## In-Ga-Zn oxide (amorphous, 2:3:1 metal atomic ratio), In atom (bonded to 6 O; 3.78 Å from the defect) at an O vacancy holding one H (charge +1; as H on metal; the missing O was bonded to 2 In and 2 Ga; nearest metals In at 2.1 Å, Ga at 2.2 Å, Ga at 2.4 Å, In at 2.5 Å and Zn at 2.9 Å)
r²SCAN results
remark: not checked against measurements; a learned potential made the glass; without the cell's charged background, about 0.2 eV higher per unit of positive charge; with the core hole its sign may differ
initial-state chemical shift of the In 1s binding energy from its mean in the defect-free film: -0.15 eV
In 1s BE shift (initial state only, same atom, defective minus pristine): -0.01 eV

## amorphous In₂O₃ (a-In₂O₃), In atom (bonded to 5 O; to 6 O without the defect; 2.52 Å from the defect) at an O vacancy (charge +2; the missing O was bonded to 4 In; nearest metals In at 2.5 Å, In at 2.5 Å, In at 2.5 Å, In at 2.7 Å and In at 3.5 Å)
r²SCAN results
remark: not checked against measurements; a learned potential made the glass; without the cell's charged background, about 0.2 eV higher per unit of positive charge; with the core hole its sign may differ
initial-state chemical shift of the In 1s binding energy from its mean in the defect-free film: 0.10 eV
In 1s BE shift (initial state only, same atom, defective minus pristine): 0.34 eV